DFT results

Formula & Symmetry & Theory & Energy of mixing from PbB2Se4 and PbB2S4 in the I422 structure [meV/atom] \\
\hline
monoclinic PbB2Se2S2 & C2, No. 5 & RPA@r2SCAN & 8.400 \\
PbB2SeS3 & C2 & WC & 3.300 \\